Task: estimate the rev-vdW-DF2 result for CH2NH adsorbed on Mo(111).
Answer: zero-point energy change on adsorption 0.03 eV, net Bader charge on the adsorbate -0.81 e, work function change on adsorption (one adsorbate per 1.2 nm²) -0.25 eV and highest harmonic wavenumber of the adsorbate 3354 cm-1

Q: What does rev-vdW-DF2 give for ZnF2_ads on ruthenium (0001)?
A: The zero-point energy change on adsorption is 0 eV, the net Bader charge on the adsorbate is -0.62 e, the work function change on adsorption (one adsorbate per 1.02 nm²) is 0.00 eV and the highest harmonic wavenumber of the adsorbate is 372 cm-1.

Q: What does rev-vdW-DF2 give for adsorbed CH3CH(CH3)NCHCH3 on Al-terminated θ-CuAl2(001)?
A: The zero-point energy change on adsorption is 0.03 eV, the net Bader charge on the adsorbate is -1.63 e, the work function change on adsorption (one adsorbate per 1.46 nm²) is -0.38 eV and the highest harmonic wavenumber of the adsorbate is 3039 cm-1.

Task: estimate the rev-vdW-DF2 result for SiCl3N(CH3)2 adsorbate on Si-terminated RhSi(011) with the MnP structure (lattice axes b < a < c).
Answer: zero-point energy change on adsorption 0.04 eV, net Bader charge on the adsorbate -0.01 e, work function change on adsorption (one adsorbate per 1.58 nm²) -0.71 eV and highest harmonic wavenumber of the adsorbate 3042 cm-1

Task: estimate the rev-vdW-DF2 result for HN(CH3)2(ads) on the mixed Si–Ti termination of C54-TiSi2(131) (unit cell edges a < b < c).
Answer: zero-point energy change on adsorption 0.07 eV, net Bader charge on the adsorbate 0.01 e, work function change on adsorption (one adsorbate per 1.11 nm²) -0.77 eV and highest harmonic wavenumber of the adsorbate 3302 cm-1

Q: What does rev-vdW-DF2 give for Al(CH3CH(CH2)CH3)Cl2/NiAl(110) (Al/Ni-terminated)?
A: The zero-point energy change on adsorption is -0.02 eV, the net Bader charge on the adsorbate is -0.29 e, the work function change on adsorption (one adsorbate per 0.94 nm²) is -0.04 eV and the highest harmonic wavenumber of the adsorbate is 2989 cm-1.

Task: estimate the rev-vdW-DF2 result for WH2Cp2 adsorbed on W(110) (remark: some starts fell apart, so it may be short-lived).
Answer: zero-point energy change on adsorption -0.15 eV, net Bader charge on the adsorbate -1.32 e, work function change on adsorption (one adsorbate per 1.78 nm²) -1.00 eV and highest harmonic wavenumber of the adsorbate 3155 cm-1

Q: What does rev-vdW-DF2 give for AlCpI2 adsorbed on Al/Co-terminated CoAl(110) (remark: a bond is so stretched that an adsorbate may be little more than its pieces; close to its periodic image, so may depend on the cell's size)?
A: The zero-point energy change on adsorption is -0.04 eV, the net Bader charge on the adsorbate is -0.69 e, the work function change on adsorption (one adsorbate per 0.91 nm²) is -0.30 eV and the highest harmonic wavenumber of the adsorbate is 3051 cm-1.